Computed values

A freestanding sheet of GeInSbTe4 was studied in DFT-PBE (remark: doubtful), where its electron affinity equals 4.76 eV.
Within hybrid DFT (HSE06), a freestanding sheet of InTe is found to have an electron affinity of 3.82 eV.